DFT results

Task: estimate the MEAM (force field) result for FeCoNi (I4mm).
Answer: lowest optical phonon at the zone centre (negative if imaginary) 130.3 cm⁻¹

Q: What does MACE-MPA-0 (machine-learned potential) give for MnFeGaBi (Pmn21)?
A: The lowest optical phonon at the zone centre (negative if imaginary) is 55.95 cm⁻¹.